Simulation summary

Calculations on one F atom on free-standing graphene with a six-atom hole (one ring) whose 6 rim atoms each carry one F (at the transition state for passing through) with r2SCAN+rVV10 (remark: changing places with one of the sheet's atoms may be far easier; changing places with one of the sheet's atoms is probably far easier) yield a guest harmonic frequency ω (highest mode, sheet held rigid) of 421 cm-1, a frozen-sheet ν̃_harm of the 2nd highest guest mode of 357 cm-1 and a 3rd highest guest frequency from a partial Hessian with the sheet frozen, negative if imaginary of -293 cm-1.

With r2SCAN+rVV10, we obtain for one CH4 molecule on free-standing monolayer h-BN with a 13-atom hole (the three rings about one B) whose 9 rim atoms each carry one H (at the transition state for passing through) a guest harmonic frequency ω (highest mode, sheet held rigid) of 3142 cm-1, a frozen-sheet ν̃_harm of the 2nd highest guest mode of 3130 cm-1, an ω_harm of the guest (3rd highest mode, frozen sheet) of 3129 cm-1, a harmonic vibrational wavenumber ν̃ of the guest, 4th highest mode, host atoms frozen of 3026 cm-1, a harmonic vibrational wavenumber ν̃ of the guest, 5th highest mode, host atoms frozen of 1550 cm-1 and a harmonic vibrational wavenumber ν̃ of the guest, 6th highest mode, host atoms frozen of 1545 cm-1.

With r2SCAN+rVV10, we obtain for one O atom on a free-standing trigonal prismatic (1H) WSe2 monolayer with one top-plane Se atom removed (where it lands from above) a guest harmonic frequency ω (highest mode, sheet held rigid) of 516 cm-1, a frozen-sheet ν̃_harm of the 2nd highest guest mode of 489 cm-1 and an ω_harm of the guest (3rd highest mode, frozen sheet) of 480 cm-1.